Formula & Space group & System & Method & Remark & Result \\
\hline
shorted metal-ferroelectric-metal structure of Pca2_1 Hf0.5Zr0.5O2(001) with Mo(110) as top and bottom electrodes & - & 8 cation planes thick, ordered alloy, bcc Mo strained to fit the film, abrupt single-domain model, polarization counted from cubic fluorite, with 1/2 O added and 1/2 H added for each outermost cation at its top interface, polarized toward the top interface & LDA on r2SCAN+rVV10 geometries & the same calculation in HSE06 missed its lab check & Schottky barrier for electrons Φ_Bn (P away from the contact) 1.31 eV; electron Schottky barrier height with polarization pointing toward the interface 1.22 eV; p-type Schottky barrier with polarisation pointing away from the interface 2.68 eV; Φ_p (P pointing toward the interface) 2.77 eV \\
single ruthenium adatom at a B step with a triangular microfacet on Ru(0001), with In in every third edge site & - & - & transition-state theory on r2SCAN+rVV10 with PBEsol's prefactor & this method missed its lab check on barriers; the adatom is metastable, as it's lower once it enters or rearranges the surface; the program warned about an electronic state; functionals disagree on its spin; the slab's magnetism may be an artefact; the added element's arrangement is assumed & terrace hopping rate per path at 25 °C 60 s⁻¹; terrace hopping rate per path at 100 °C 8700 s⁻¹; terrace hopping rate per path at 250 °C 2.5e+06 s⁻¹; terrace hopping rate per path at 400 °C 5.9e+07 s⁻¹ \\
P21/c Hf0.5Zr0.5O2 with 6.25% of the cations replaced by Ga, charge-balanced by O vacancies at 1.56% site concentration & - & epitaxially strained to the (001) plane of the polar phase at -2% biaxial strain, in its own lowest-energy orientation, single Hf15Zr15Ga2O63 SQS & r2SCAN+rVV10 & - & Bader charge of Ga (average) 2.00 e; Bader charge of Hf (average) 2.71 e; Bader charge of Zr (average) 2.67 e; Bader charge of O (average) -1.35 e \\
InGaZnO4 (IGZO) & P2/m & Tc substitutional on Ga, Ga and Zn ordered in rows, charge +3, spin 1/2, about Cs symmetry, nucleus: Ga with 4 O at 1.84 to 1.91 Å, 3.3 Å from the atom with the most spin & r2SCAN on HSE06 geometries & - & ⁶⁹Ga quadrupole coupling constant 10.9 MHz; N↑ − N↓ in the atom's Voronoi cell 0.006 electrons \\
HF-mediated Ge–Sn bond scission in the GeSn model cluster GeF3-SnH3 in water & - & microsolvated by 3 extra waters, 1 mol/L etchant, associative route & r2SCAN-D4/SMD//B3LYP-D4 & this method missed its lab check; no saddle was found, so a constrained structure stands in for it; in ωB97M-V/SMD it lies below a neighboring minimum, so is no barrier from that side & activation free energy from the separated reactants to the first transition state (Ge–O bond formation) at 25 °C 29.9 kJ/mol \\
amorphous In-Ga-Zn oxide (In:Ga:Zn = 3:1:2) & - & In atom (bonded to 5 O at 2.16 to 2.36 Å), defect-free, quenched sample 2 & LAK on r2SCAN geometries & such values missed their lab check, which had only other elements; a learned potential made the glass & ¹¹⁵In quadrupolar coupling constant C_Q 119 MHz \\
rutile-type TiO2 with 1 Hf substituted for Ti per 8 formula units & - & (110) film clamped to the lattice of IrO2, space group Imm2, the ideal rutile cell's axes a ≤ b & r2SCAN+rVV10 & not checked against measurements; functionals give different space groups; for one orientation of the dopants; undoped rutile TiO2 comes out much too soft; includes local shifts around the defects & average polar shift of Ti in the a direction 0.000 Å; polar displacement parallel to b averaged over titanium sites 0.000 Å; site-averaged Ti polar displacement δ_c 0.136 Å \\
a-SiO2 with 4.1 surface OH sites per nm² & - & etch step (*O)2SiF2 + PF3(g) → (*O)SiF3 + *OPF2 (PF3 breaking the Si-O back bond; once the site has reacted with 1 HF), Si site with initial bond lengths Si-F 1.57, 1.58 Å and Si-O 1.60, 1.61 Å, breaking the 1.61 Å bond, 1.45 nm² cell & HSE06-D3(BJ)//r2SCAN+rVV10 with a ωB97M-V cluster correction & not checked against measurements; one patch of a glass that a learned potential made; one site of one small amorphous model; the surface is metastable, as it has a lower form & adsorption energy ΔE_ads of the unreacted species (more negative = more strongly bound) -0.57 eV; product energy relative to the separated reactants -0.24 eV \\
second transition state in the aqueous cleavage of the B-O bond of B(OH)2-OSi(OH)3 (a cluster model of borosilicate glass) by HF with H3PO4 & - & 3 further explicit waters, etchant at 1 mol/L, its parts already together, associative path; at this point: H transfer & B3LYP-D4/C-PCM & - & B-O bond distance (bond to the leaving group) 1.557 Å; magnitude of the unstable-mode frequency 379 cm-1 \\
TiO2:Ga (rutile, 2 Ga_Ti + 1 V_O in 24 f.u.) & - & lowest arrangement found, stress-free, space group Amm2, the ideal rutile cell's axes a ≤ b & r2SCAN+rVV10 & not checked against measurements; undoped rutile TiO2 comes out much too soft; includes local shifts around the defects & average polar shift of Ti in the a direction 0.014 Å; polar displacement parallel to b averaged over titanium sites 0.014 Å; site-averaged Ti polar displacement δ_c 0.000 Å; ionic polarization calculated from formal charges 0.8 μC/cm² \\
H3PO4-mediated Si–O bond hydrolysis in Si(OSiH3)2F–OSiH3 (SiO2 cluster model) in water & - & microsolvated by 3 extra waters, 1 mol/L etchant, associative route & r2SCAN-D4/SMD//B3LYP-D4 & this method missed its lab check; the change with temperature is unreliable & decadic logarithm of the Eyring–Polanyi rate per bond in s⁻¹ at 80 °C with etchant at 1 mol dm⁻³ 2.3; decadic logarithm of the Eyring–Polanyi rate per bond in s⁻¹ at 160 °C with etchant at 1 mol dm⁻³ 2.2 \\
the gas-phase reaction Y(EtCp)3 + H2O → Y(EtCp)2(OH) + EtCpH & - & - & PBE0-D3(BJ) & not checked against measurements; the saddle lies below the separated products; the barrier from the reactants' complex may be much higher & one-step activation enthalpy at 298 K relative to the separated reactants -2.0 kJ/mol; ΔS^‡ of the elementary step at 298 K and 1 bar, vs. separated reactants -161 J/(mol K) \\
aqueous cleavage of the Si-Si bond of SiF-Si at a corner of a ten-atom cage cut from silicon and capped with H, as on a (111) face (a cluster model of silicon) by water & - & in pure water, 3 extra waters treated explicitly, associative pathway other than the most favorable one found & ωB97M-V/C-PCM//B3LYP-D4 & this method missed its lab check; rough, as a constrained structure stands in for a saddle & Δ‡G at 25 °C (greatest increase from the reactants or any preceding local minimum) 126.9 kJ/mol \\
RuCp2 adsorbed on Ir(111), with a quarter layer of O in fcc hollows (2×2) & - & coverage 0.98 per nm², intact & r2SCAN+rVV10 & not checked against measurements; partly dissociated, with a bond stretched by over 18% & adsorption energy E_ads (negative = exothermic) -1.25 eV \\
(0001) surface of β-Si3N4 with NH2 and NH coverages of 6.0 and 6.0 nm⁻² & - & N atom (in C10H24N3W; bonded to C and W; one of 2 alike) of the adsorbed product of the step N-H* + W(NtBu)2(NMe2)2 → N-W(NtBu)2(NMe2)* + HNMe2, adsorbed at an areal density of 0.67/nm² & HSE06 ΔSCF on r2SCAN+rVV10 geometries & not checked against measurements; the product may have lower forms & core-level N 1s binding-energy shift (relative to N bonded to C and W in gaseous W(NtBu)2(NMe2)2) -0.94 eV \\
Ti-substituted Pca2₁ Hf0.5Zr0.5O2, 6.25% of cation sites & - & biaxially strained (+2%) (111) film, one Hf15Zr15Ti2O64 special quasi-random supercell, monodomain state, direction 1 the long axis and direction 3 the polar axis, with P measured from fluorite & r2SCAN meta-GGA & not checked against measurements & effective thin-film piezoelectric coefficient d33,f (substrate-clamped, along the surface normal) -2.00 pm/V \\
Gd-doped wurtzite GaN with Gd on 16.7% of cation sites & - & (0001) film, -3% biaxial strain, one Ga40Gd8N48 SQS, single-domain & r2SCAN+rVV10 & this method missed its lab check & effective thin-film piezoelectric coefficient d33,f (substrate-clamped, along the surface normal) 1.60 pm/V \\
a 2-atom Cu cluster on Si(111), with one CH3 on each top Si atom & - & lowest form found, unreacted with the surface & HSE06+D3(BJ)//r2SCAN+rVV10 & the same calculation in r2SCAN+rVV10 missed its lab check; may include a change of the surface itself & mean adsorption energy per atom relative to free atoms (positive = exothermic) 1.25 eV \\
gas-phase reaction Ta(iPr)Cl4 → TaHCl4 + propene & - & - & PBE0-D3(BJ) & not checked against measurements & reaction enthalpy ΔH_r at T = 298 K 118.4 kJ/mol; ΔS of reaction at T = 298 K and p = 1 bar 166 J/(mol K) \\
hydroxylated monoclinic HfO2(-111), with 2.3 terminal OH and 2.3 bridging OH per nm² & - & band of the skeletal bend at Mo bonded to five C and O (mixed with the skeletal bend at O bonded to C and Hf; the highest in wavenumber of 3 such; one mode per cell) at the reacting site after the step Mo(CO)6 → Mo(CO)5* + CO, 1.3 nm² cell & r2SCAN+rVV10 & not checked against measurements; the product may have lower forms & IR intensity per cell with the field normal to the surface 38 km/mol \\
Ta & Im-3m & randomly placed Si atoms on Ta sites, 6.0 per 100 lattice sites & LDA on PBEsol geometries & - & Fermi-level DOS per atom 1.1 states/(eV atom) \\
gaseous GaC4H12NO in the saturated vapor over solid Ga2(C2H6NO)2(Me)4 (C2H6NO has SMILES CN(C)[O-]) & - & molecular solid, P21/c, 2 f.u. per primitive cell & r2SCAN-D4//rev-vdW-DF2 & the same calculation in rev-vdW-DF2 missed its lab check on differences between like compounds; melting and decomposition are ignored; this method overstates metal-organics' vapor pressures, on average over tenfold & gas-phase mole fraction at the 1 Torr saturation temperature 1.6e-05 \\
CsCl-type RuSi(110) slab with Ru/Si termination and a CH adsorbate layer & - & simulation cell of 0.97 nm² in the surface plane & optB88-vdW//rev-vdW-DF2 & not checked against measurements & average formation energy per adsorbate at a coverage of 1.0 nm⁻², relative to gas-phase CH4 and H2 1.55 eV; average formation energy per adsorbate at a coverage of 4.1 nm⁻², relative to gas-phase CH4 and H2 1.44 eV; average formation energy per adsorbate at a coverage of 6.2 nm⁻², relative to gas-phase CH4 and H2 1.44 eV; average formation energy per adsorbate at a coverage of 8.2 nm⁻², relative to gas-phase CH4 and H2 1.54 eV; average formation energy per adsorbate at a coverage of 9.3 nm⁻², relative to gas-phase CH4 and H2 1.62 eV; average formation energy per adsorbate at a coverage of 10.3 nm⁻², relative to gas-phase CH4 and H2 1.68 eV \\
Si dangling bond with two Si and one O back bonds near the Si(001)/Al2O3 interface & - & 0.6 Å into the Si from interface 1, the upper (001) face of Si against Al2O3, total charge 0, reaction: Si-H + H′2 → Si-H′ + HH′ & r2SCAN+rVV10 + transition-state theory with a kT/h prefactor & one path at one site in one model; the same calculation in HSE06 missed its lab check & log10(k_forward [s⁻¹]), ZPE included, at 125 °C -13.1; log10(k_forward [s⁻¹]), ZPE included, at 400 °C -2.3; log10 k_−1 (k_−1 in s⁻¹, reverse step, ZPE-corrected) at 125 °C -13.1; log10 k_−1 (k_−1 in s⁻¹, reverse step, ZPE-corrected) at 400 °C -2.3 \\